Calculated properties

## WMoO4 (Cmmm), +1.5% uniaxial strain along [010]
PBEsol results
DOS(E_F): 0.288 states/eV per atom

## TiV3O6 (#146), +1% (0001) biaxial strain
r2SCAN results
DOS(E_F): 0.653 states/eV per atom
DOS spin polarization near E_F: -2.62 %
highest spin magnetic moment among all atomic sites: 1.570 μ_B

## AuBi4 (#125), cell parameters taken from PtBi4
PBEsol results
DOS(E_F): 0.601 states/eV per atom

## face-centered cubic titanium
PBEsol results
DOS(E_F): 1.653 states/eV per atom
Fermi-surface average of v_F: 3.617 10⁵ m/s
polycrystalline shear modulus in the Voigt-Reuss-Hill approximation: 36.63 GPa
isotropic Young's modulus in the Voigt–Reuss–Hill (VRH) scheme: 99.27 GPa
elastic tensor component C11: 139.3 GPa
elastic tensor component C12: 101.7 GPa
experiment: Ti (P63/mmc): shear modulus 43.8 GPa (293 K); Ti (hcp, P63/mmc): Young's modulus 120 GPa